{"compound": "the reaction Ti(CH3)Cl3* + H* → Ti(CH3)Cl2* + HCl* on N/Ti-terminated TiN(100)", "method": "harmonic transition-state theory on RPBE//rev-vdW-DF2", "remark": "freeing the products takes more than this barrier; the path's real top is probably higher; only an estimate, as no saddle converged; a reactant or product has no intact minimum", "lg(kf/s⁻¹) at 200 °C, site-normalised, unit coverages": -5.3, "lg(kf/s⁻¹) at 300 °C, site-normalised, unit coverages": -1.6, "lg(kf/s⁻¹) at 400 °C, site-normalised, unit coverages": 0.9}
{"compound": "O vacancy with added S near the amorphous HfO2/amorphous InGaZnO4 interface", "system": "5.7 angstroms inside the HfO2 (amorphous) from interface 1", "method": "HSE06 hybrid DFT", "remark": "one site in one model; one charge is only metastable; the passivant doesn't stay bonded at the defect; includes a wider rearrangement of the stack; its depth differs with its charge; this method missed its lab check", "ε(+4/+3) − E_VBM, a-InGaZnO4 [eV]": 4.46}
{"compound": "clean Rh(111) surface", "system": "band of the umbrella of CH3 bonded to N (mixed with the antisymmetric deformation of CH3 bonded to Si; 2 modes per cell) at the reacting site after the step SiMe3(NMe2) → SiMe3* + NMe2*, 1.0 nm² per periodic cell", "method": "rev-vdW-DF2", "remark": "such values missed their lab check in r2SCAN+rVV10; the product may have lower forms", "harmonic vibrational frequency (intensity-weighted average) [cm-1]": 1394}
{"compound": "single W adatom on Al(111) with 0.25 ML Ru substituted into the top layer", "method": "GGA-PBEsol", "remark": "not checked against measurements; a lower route may have been missed; a lower site may have been missed; the adatom is metastable, as it's lower once it enters or rearranges the surface; the adatom is partly embedded, or the surface buckles under it; probably depends on the cell's size; functionals disagree on its spin; the added element's arrangement is assumed", "exchange diffusion barrier with a surface atom [eV]": 0.046}
{"compound": "V_O near an interface of HfO2/SiO2/Si(110)", "system": "SiO2 side of interface 1 between the upper Si(110) surface and amorphous SiO2, depth 0.2 Å, site coordinated to 2 Si", "method": "HSE06 hybrid DFT", "remark": "one site in one model; one charge is only metastable; not converged with the cell's size; this method missed its lab check", "ε(+2/0) − E_VBM, Si [eV]": -1.12, "depth of the (+2/0) transition level below the Si conduction band edge [eV]": 2.25, "ε(+2/0) − E_VBM, a-SiO2 [eV]": 2.42, "E_CBM(a-SiO2) − ε(+2/0) [eV]": 5.05, "ε(+2/0) − E_VBM, a-HfO2 [eV]": 1.73, "E_CBM(a-HfO2) − ε(+2/0) [eV]": 3.83}
{"compound": "(111) surface of diamond covered with hydrogen except at the reaction site", "system": "reaction H(g) + SiH2Cl* → SiH2* + HCl(g) (abstraction by a radical) at a surface C atom, H bonded to a neighbouring C, A = 0.88 nm² per cell", "method": "RPBE//r2SCAN+rVV10", "remark": "not checked against measurements", "reactant adsorption energy (negative if bound) [eV]": 0.08, "energy of reaction between isolated reactants and isolated products [eV]": -0.36, "energy of reaction from isolated reactants to adsorbed products, before any product desorbs [eV]": -0.31, "ΔE_des of the gaseous product [eV]": -0.05}
{"compound": "Pca2₁ ZrO2 with 6.25% Ga on cation sites, compensated by vacancies on 1.56% of O sites", "system": "(111) thin film, in-plane biaxial strain +1%, one Zr30Ga2O63 quasirandom supercell, homogeneous ferroelectric switching along the Pbcm path in which O²⁻ penetrates the cation planes", "method": "r2SCAN+rVV10", "remark": "not checked against measurements", "ferroelectric switching energy barrier [meV per formula unit]": 138.0, "energy offset of the reversed-polarization state from the starting state, without dopant migration [meV per formula unit]": 12.3, "ferroelectric polarization Ps along c, half of the total reversal 2P_s [μC/cm2]": 73.1, "out-of-plane component of the spontaneous polarization (Ps) [μC/cm2]": 42.1}
{"compound": "Re on Zr's site in amorphous ZrB2", "system": "mean over sites", "method": "r2SCAN meta-GGA", "remark": "not checked against measurements; a learned potential made the glass; the electronic state varies in some hops; sites were chosen for an easy hop of the host's atom", "hopping barrier to a neighbouring vacant Zr site [eV]": 2.38, "ΔEa vs Zr self-diffusion, vacancy hop (barrier difference − binding) [eV]": 0.97}
{"compound": "β-Si3N4(0001) with 6.0 OH and 6.0 NH per nm²", "system": "ordered monolayer of the aminosilane C15H35NOSi (O-H* + R-SiMe2(NMe2) → O-SiMe2R* + HNMe2, R = 11-hydroxyundecyl), 2 molecules per nm², 1 per cell", "method": "rev-vdW-DF2", "number of tail bonds in the gauche conformation [per cell]": 0, "average number of bonds anchoring the adsorbate to the surface [per molecule]": 1, "Si(molecule)–O(surface) bond length [Å]": 1.68}
{"compound": "reaction Al(C2H5)(CH3O)* → Al(C2H5)* + CH3O* on Al-terminated D0₂₃-ZrAl3(110)", "method": "r2SCAN+rVV10//rev-vdW-DF2", "remark": "the same calculation in rev-vdW-DF2 missed its lab check", "barrier height from the adsorbed reactant to the transition state [eV]": 0.62}
{"compound": "ZnO, layered hexagonal, buckling suppressed by constraint, cation-site dopants Na (4.17%) and Y (4.17%)", "system": "σ = 0, single SQS configuration, Zn44Na2Y2O48", "method": "GGA-PBEsol", "remark": "not checked against measurements", "E − Ewz [meV per formula unit]": 97.5}
{"compound": "C occupying one O site near the interface between (001)-oriented bixbyite In2O3 and an amorphous Al2O3 overlayer", "system": "0.4 angstroms inside the Al2O3 (amorphous) from interface 1", "method": "HISS", "remark": "one site in one model; a metastable level in HSE06; includes a wider rearrangement of the stack; the same calculation in HSE06 missed its lab check", "E(+5/+4) − EV in bixbyite In2O3 [eV]": 1.63, "E(+3/+2) − EV in bixbyite In2O3 [eV]": 3.48, "E(+2/+1) − EV in bixbyite In2O3 [eV]": 3.38, "E(0/-1) − EV in bixbyite In2O3 [eV]": 3.01}
{"compound": "Co/Si-terminated CoSi2(110) with adsorbed CHCNH2", "method": "r2SCAN+rVV10//rev-vdW-DF2", "remark": "the same calculation in rev-vdW-DF2 missed its lab check", "adsorption energy, with more negative values meaning stronger binding [eV]": -3.28, "formation energy referenced to gas-phase CH4, NH3 and H2 [eV]": 2.30}
{"compound": "Co substituting for Si at the coincidence interface of tetragonal MoSi2(110) with Ti-terminated TiN(111)", "system": "one solute per 0.71 nm² of interface, lattice-matched at 4:9 surface cells with a 0.1° twist, mismatch strain of 0.9% and 0.6% taken up by TiN", "method": "RPBE", "remark": "not checked against measurements; an idealized interface, with no sites tried inside the TiN", "energy change on moving the solute from a substitutional site in bulk MoSi2 to the most stable segregation site [eV]": -1.01}
{"compound": "non-crystalline In-Zn oxide of metal composition In:Zn = 1:1", "system": "Zn atom (bonded to 4 O; 2.59 Å from the defect) at an O vacancy holding two H (charge +2; as one H on metal and a hydroxyl; the missing O was bonded to 3 In and 1 Zn; nearest metals Zn at 1.8 Å, In at 2.2 Å, In at 2.3 Å, In at 2.8 Å and In at 3.0 Å)", "method": "LAK on r2SCAN geometries", "remark": "such values missed their lab check; a learned potential made the glass", "C_Q(⁶⁷Zn) [MHz]": 17.3}
{"compound": "(101)-oriented alpha-cristobalite SiO2 with 4.9 Q3 Si-OH surface sites per nm²", "system": "band of the bend of OH bonded to Hf and Si (the lower in wavenumber of 2 such; one mode per cell) at the reacting site before the step Hf-O-H* + AlMe3 → Hf-O-AlMe2* + CH4 (earlier: HfCl4 binds at O-H and loses Cl as HCl, then H2O replaces the grafted group's Cl with OH, releasing HCl (three times)), 1.6 nm² per periodic cell", "method": "GGA-PBEsol", "remark": "such values missed their lab check in r2SCAN+rVV10; less sure, as it couples to atoms that were held", "harmonic frequency [cm-1]": 546}